When the Hf-Au compound Hf5Au (space group C2/m) is calculated with GGA-PBEsol, the formation energy per atom is -0.15 eV/atom.

We ran HSE on VGeO4 (space group Pmmn) (remark: doubtful: it includes the strain energy of another functional's geometry) and found that its formation energy per atom is -2.14 eV/atom.

We ran HSE on Mg1 O1 S1 (space group Imm2) and found that its formation energy per atom is -1.25 eV/atom.

When the Ti-Nb-Ru compound Ti5NbRu6 (space group Immm) is calculated with GGA-PBEsol, the formation energy per atom is -0.67 eV/atom.

When Pb2 Se1 Sn2 Te3 (space group P3m1) is calculated with rev-vdW-DF2, the formation energy per atom is -0.18 eV/atom.

When ZrTaAl (space group P63/mmc) is calculated with RPA@r2SCAN, the formation energy per atom is -0.28 eV/atom.

We ran r²SCAN on KBa2PtO6 (space group P4/mmm) and found that its formation energy per atom is -1.23 eV/atom.

We ran MACE-MPA-0 (machine-learned potential) on CrPdNi2 (space group F222) and found that its formation energy per atom is 0.03 eV/atom.